Computed values

We ran DFT (r2SCAN) on tetragonal Gd₅Au₂Te (#140) and found that its crystallographic density Dx is 9.98 g/cc, its formation energy ΔEcp relative to the most competing phases is 25 meV/atom, its E_coh per atom is 4.49 eV per atom and its Fermi-level density of states is 0.88 per eV per atom.
We ran r2SCAN+U on monoclinic NaCrF₄ (#14) and found that its crystallographic density Dx is 3.37 g/cc and its formation energy ΔEcp relative to the most competing phases is -8 meV/atom.
We ran r2SCAN+rVV10 on AgCdGaTe3 (I-42d) and found that its crystallographic density Dx is 5.90 g/cc, its formation energy ΔEcp relative to the most competing phases is 10 meV/atom and its E_coh per atom is 2.87 eV per atom.
We ran DFT (r2SCAN) on quadruple perovskite CaCu₃Mn₄O₁₂ and found that its crystallographic density Dx is 5.76 g/cc, its formation energy ΔEcp relative to the most competing phases is -5 meV/atom and its E_coh per atom is 4.85 eV per atom.
We ran DFT (r2SCAN) on monoclinic Ca₂NiC₂ (#15) and found that its crystallographic density Dx is 3.17 g/cc, its formation energy ΔEcp relative to the most competing phases is 58 meV/atom, its E_coh per atom is 4.99 eV per atom and its Fermi-level density of states is 0.48 per eV per atom.
When thiospinel CuTi₂S₄ (#227) is calculated with DFT (r2SCAN), the crystallographic density Dx is 3.84 g/cc, the formation energy ΔEcp relative to the most competing phases is -25 meV/atom, the E_coh per atom is 4.94 eV per atom and the Fermi-level density of states is 0.46 per eV per atom.
When B2 MgAu (#221) is calculated with DFT (r2SCAN), the crystallographic density Dx is 10.50 g/cc, the formation energy ΔEcp relative to the most competing phases is -52 meV/atom, the E_coh per atom is 3.18 eV per atom and the Fermi-level density of states is 0.27 per eV per atom.
We ran DFT (r2SCAN) on orthorhombic MoIrSi (#62) and found that its crystallographic density Dx is 12.35 g/cc, its formation energy ΔEcp relative to the most competing phases is -35 meV/atom, its E_coh per atom is 6.37 eV per atom and its Fermi-level density of states is 0.27 per eV per atom.